r2SCAN predicts that Sc<sub>2</sub>SnS<sub>4</sub> [P4/mmm] has a N(E) within ~0.4 eV of E<sub>F</sub> of 0.282 states/eV per atom.

MACE-MPA-0 (machine-learned potential) gives a neutral vacancy on the oxygen sublattice (site 1 of 3) in LaInO<sub>3</sub> (lanthanum indate) [P2<sub>1</sub>/m] (30-atom simulation cell, with respect to the elemental phases) a defect formation energy of 3.78 eV.

r²SCAN+SOC predicts that the (101) Ti<sub>3</sub>Ir<sub>2</sub>Pt surface [P4/mmm] (d<sub>slab</sub> = 11.1 Å) has a workfunction of 4.19 eV.

PBEsol gives a neutral vacancy on the tellurium sublattice (site 2 of 4) in Cd<sub>3</sub>Hg<sub>3</sub>S<sub>2</sub>Te<sub>4</sub> [Pm] (24-atom simulation cell, with respect to the elemental phases) a defect formation energy of 1.58 eV.

PBEsol predicts that Sb substituting for P in Ba4P2S [I41/amd] (1 in 8) has a theoretical widest band gap in the vicinity of the Fermi level of 0.890 eV and a theoretical HOMO-LUMO energy gap ΔE<sub>HL</sub> of 0.890 eV.

r²SCAN+D3(BJ)-ATM gives BaBi<sub>2</sub>Al<sub>2</sub>O<sub>7</sub> [R32] a ΔE<sub>f</sub> of -2.45 eV/atom.

HSE06 gives rhodium on the cadmium site in chalcopyrite cadmium tin arsenide (1-in-8 replacement) (remark: doubtful: it includes the strain energy of another functional's geometry) a ΔE<sub>sub</sub> of 0.93 eV.

HSE12s predicts that the (10-10) O3-LiMoO<sub>2</sub> surface (d<sub>slab</sub> = 8.0 Å) (remark: doubtful: it includes the strain energy of another functional's geometry) has a surface energy per unit area of 1.48 J/m2.